Computed values

1. Z phase (TaCrN): r²SCAN-L DOS within ~0.2 eV of EF 0.365 states/eV per atom
2. Ti2Pt2S3Se5 in Pm, +0.75% uniaxial strain along [001]: r²SCAN+D3(BJ) (remark: doubtful: so small a gap may close between the k-points) calculated Eg 0.05 eV
3. Ca2Pd2Cd in Immm: MACE-MPA-0 (machine-learned potential) formation energy from the elements -0.67 eV/atom
4. CdGaAlSSe3 in P1, -2% biaxial strain in the (001) plane: HSE12 atomic volume 24.9 Å³/atom
5. Li3UO4 in I4/mmm, uniaxially strained by +2% along [100]: PBEsol lattice constant c 8.334 Å, mass density 6.420 g/cc, mean nearest-neighbor separation 2.056 Å, minimum first-shell distance around O 1.995 Å, distance from O to its farthest first-shell neighbor 2.267 Å, average transverse strain -0.478 %
6. beta-NiMn, uniaxially strained by +1.5% along [001]: r²SCAN+SOC magnetic moment per atom 2.40 μ_B/atom
7. CuAl2-type FeGe2, uniaxially strained by -1.6% along [001]: PBEsol atomic volume 13.6 Å³/atom
8. Ta2MoAsP2 in Amm2: PET-MAD-S 1.6 (machine-learned potential) formation energy from the elements -0.75 eV/atom
9. Co2STe in P-4m2: r²SCAN-L formation energy from the elements -0.19 eV/atom
10. Na3ClF2 in P-3m1: LDA bulk modulus B0 46 GPa
11. CaH2 in Fm-3m: SCAN+rVV10 formation energy from the elements -0.66 eV/atom; vs experiment: CaH2 (Pnma): formation enthalpy -44.5 kcal/mol (298 K)
12. C11b Cr2Al, +1.6% equibiaxial strain in (110): HISS min. optical phonon freq. at Γ (imag. as negative) 252.0 cm-1